First-principles data

clean Ag(111) single-crystal surface, ordered monolayer of the thiol C18H38S (R-SH → RS* + ½ H2, R = octadecyl), 5.56 molecules per square nanometre, with 2 in the computational cell
functional: optB88-vdW on rev-vdW-DF2 geometries
remark: not checked against measurements; without the metal adatoms that real thiolates bind
reaction energy per molecule (from the uncoated surface and the gas, negative if favourable): -2.79 eV

clean Cu(111) single-crystal surface, ordered monolayer of the carboxylic acid C5H10O2 (R-COOH → RCOO* + ½ H2, R = butyl), 4.55 molecules per square nanometre, with 1 in the computational cell
functional: rev-vdW-DF2
remark: not checked against measurements
reaction energy per molecule (from the uncoated surface and the gas, negative if favourable): -0.89 eV
reaction energy per area (from the uncoated surface and the gas, negative if favourable): -4.0 eV/nm²
work function of the uncoated surface: 5.07 eV

(0001) plane of low quartz (α-SiO₂) with a silanol number of 9.7 OH/nm² (all geminal), ordered monolayer of the aminosilane C15H35NOSi (O-H* + R-SiMe2(NMe2) → O-SiMe2R* + HNMe2, R = 11-hydroxyundecyl), 2.44 molecules per square nanometre, with 2 in the computational cell
functional: r²SCAN+rVV10 on rev-vdW-DF2 geometries
remark: not checked against measurements
reaction energy per molecule (from the uncoated surface and the gas, negative if favourable): -1.30 eV

bare (0001)-oriented α-Al₂O₃ substrate, ordered monolayer of the amine C18H39N (R-NH2 → RNH2*, R = octadecyl), 3.41 molecules per square nanometre, with 2 in the computational cell
functional: optB88-vdW on rev-vdW-DF2 geometries
remark: not checked against measurements
reaction energy per molecule (from the uncoated surface and the gas, negative if favourable): -3.86 eV

bare Co(0001), ordered monolayer of the carboxylic acid C3H6O2 (R-COOH → RCOO* + ½ H2, R = ethyl), 4.76 molecules per nm², 1 per cell
functional: rev-vdW-DF2
remark: not checked against measurements
reaction energy per molecule (from the uncoated surface and the gas, negative if favourable): -1.18 eV
reaction energy per area (from the uncoated surface and the gas, negative if favourable): -5.6 eV/nm²
work function of the uncoated surface: 5.23 eV

unmodified HfO₂(001) in the monoclinic phase, ordered monolayer of the amine C8H19N (R-NH2 → RNH2*, R = octyl), 2.53 molecules per square nanometre, with 2 in the computational cell
functional: rev-vdW-DF2
remark: not checked against measurements; includes a rearrangement of the surface
reaction energy per molecule (from the uncoated surface and the gas, negative if favourable): -2.34 eV
reaction energy per area (from the uncoated surface and the gas, negative if favourable): -5.9 eV/nm²

clean Ru(0001) single-crystal surface, ordered monolayer of the phosphonic acid C2H7O3P (R-PO(OH)2 → RPO3H* + ½ H2, R = ethyl), 4.54 molecules per square nanometre, with 2 in the computational cell
functional: BEEF-vdW on rev-vdW-DF2 geometries
remark: not checked against measurements
reaction energy per molecule (from the uncoated surface and the gas, negative if favourable): -1.55 eV
work function of the uncoated surface: 5.23 eV

bare anatase TiO2(101), ordered monolayer of the thiol C10H5F17S (R-SH → RS* + H*, R = 1H,1H,2H,2H-perfluorodecyl, H* on a surface anion), 3.45 molecules per nm², 2 per cell
functional: optB88-vdW on rev-vdW-DF2 geometries
remark: not checked against measurements; protons moved, so the layer isn't quite the equation's product
reaction energy per molecule (from the uncoated surface and the gas, negative if favourable): -1.96 eV

bare Au(111), ordered monolayer of the alkyne C20H38 (R-C≡CH → RCC* + ½ H2, R = octadecyl), 3.92 molecules per nm², 2 per cell
functional: optB88-vdW on rev-vdW-DF2 geometries
remark: not checked against measurements; without the herringbone reconstruction
reaction energy per molecule (from the uncoated surface and the gas, negative if favourable): -1.81 eV

clean W(110) single-crystal surface, ordered monolayer of the thiol C10H5F17S (R-SH → RS* + ½ H2, R = 1H,1H,2H,2H-perfluorodecyl), 3.54 molecules per square nanometre, with 1 in the computational cell
functional: r²SCAN+rVV10 on rev-vdW-DF2 geometries
remark: not checked against measurements
reaction energy per molecule (from the uncoated surface and the gas, negative if favourable): -3.43 eV
work function of the uncoated surface: 5.02 eV

bare wurtzite ZnO(10-10), ordered monolayer of the phosphonic acid C8H19O3P (R-PO(OH)2 → RPO3H* + H*, R = octyl, H* on a surface anion), 2.39 molecules per square nanometre, with 2 in the computational cell
functional: optB88-vdW on rev-vdW-DF2 geometries
remark: not checked against measurements; protons moved, so the layer isn't quite the equation's product
reaction energy per molecule (from the uncoated surface and the gas, negative if favourable): -4.10 eV

bare monoclinic ZrO2(-111), ordered monolayer of the carboxylic acid C19H38O2 (R-COOH → RCOO* + H*, R = octadecyl, H* on a surface anion), 4.51 molecules per nm², 2 per cell
functional: rev-vdW-DF2
remark: not checked against measurements
reaction energy per molecule (from the uncoated surface and the gas, negative if favourable): -3.35 eV
reaction energy per area (from the uncoated surface and the gas, negative if favourable): -15.1 eV/nm²